First-principles data

In the lab, KIO3 (monoclinic) shows a refractive index of 1.828 (single crystal, at 589 nm, middle principal value). rhombohedral potassium iodate was studied in HSE06, of the electrons alone, at long wavelengths, where its birefringence equals 0.122 and its refractive index n equals 1.741.
LiPt2Zn (P4/mmm) was studied in r2SCAN, where its enthalpy of formation equals -0.6 eV/atom.
Zr5PdBi3 (P63/mcm) was studied in PBEsol, where its PBEsol orientation-averaged coefficient of linear thermal expansion α at room temperature in the full quasiharmonic approximation equals 11.5 ppm/°C and its fraction of the positive thermal expansion canceled by negative-Grüneisen modes at room temperature (PBEsol) equals 0.0 %.
Within r2SCAN+rVV10 with independent particles and HSE06's gap, Rb2RhCl4F (P4/mmm) is found to have an independent-particle electronic dielectric constant of 3.02, a polarization anisotropy of the absorption onset of 0.23 eV, a theoretical maximum solar cell efficiency for a film 500 nm thick of 4.1 % and an absorption coefficient at 589 nm of 0.00 per μm.
Within PBEsol, Hf3Cl10 (P-1) is found to have an enthalpy of formation of -1.8 eV/atom.
K3Ag3Bi2 (R-3m) was studied in r2SCAN+rVV10, where its theoretical Eg equals 1.2 eV.
lithium perrhenate (LiReO4) (I41/a) was studied in r2SCAN, where its static εr equals 11.
Cs2SrCl4 (Pbam) was studied in r2SCAN+rVV10, where its mass per unit volume equals 3.18 g/cm3, its decomposition energy (negative if stable) equals 33 meV/atom and its E_coh equals 3.82 eV/atom.